With PBEsol, we obtain for SrCu2Ga2 [P4/nmm] a lowest optical phonon at the zone centre (negative if imaginary) of 33.70 cm⁻¹.

Calculations on Zn3WN4 [I-42m] with PBEsol yield a lowest optical phonon at the zone centre (negative if imaginary) of 139.2 cm⁻¹.

Calculations on Cd3Sn2S2Te3 [R3m] with PET-OMat-S (machine-learned potential) yield a lowest optical phonon at the zone centre (negative if imaginary) of -50.60 cm⁻¹.

With PET-OMat-S (machine-learned potential), we obtain for Fe2NiPd [P4/nmm] a lowest optical phonon at the zone centre (negative if imaginary) of 55.58 cm⁻¹.

With HSE06, we obtain for Cu2NiSn3 [Cmmm] a lowest optical phonon at the zone centre (negative if imaginary) of 55.33 cm⁻¹.

Calculations on C2H3P [Cmc2_1] (at 4.5 GPa) with vdW-DF3-opt2 yield a lowest optical phonon at the zone centre (negative if imaginary) of 112.1 cm⁻¹.

With MACE-MPA-0 (machine-learned potential), we obtain for BaCuZn3 [Pm-3m] a lowest optical phonon at the zone centre (negative if imaginary) of -48.19 cm⁻¹.

With PBEsol+D3, we obtain for BaMgSbH [P4/nmm] a lowest optical phonon at the zone centre (negative if imaginary) of 71.07 cm⁻¹.

Calculations on FePtNi4 [C2/m] with EAM (force field) yield a lowest optical phonon at the zone centre (negative if imaginary) of 118.4 cm⁻¹.

With HSE12s, we obtain for LaLuNi4Ga2 [P-6m2] a lowest optical phonon at the zone centre (negative if imaginary) of 53.05 cm⁻¹.

Calculations on AgInSnTe4 [I-4] with MACE-MPA-0 (machine-learned potential) yield a lowest optical phonon at the zone centre (negative if imaginary) of 35.77 cm⁻¹.

Calculations on LuFeSi [I4/mmm] with r²SCAN (remark: doubtful: it relaxed to a cell whose proportions differ from the given one's by over 8%) yield a lowest optical phonon at the zone centre (negative if imaginary) of 90.72 cm⁻¹.